First-principles data

Formula	Symmetry	Case	Functional	Electronic DOS in a window of about ±0.4 eV centered on the Fermi energy [states/eV per atom]
ZnY3N(100)	No. 63	7.0 Å thick	HSE06	0.394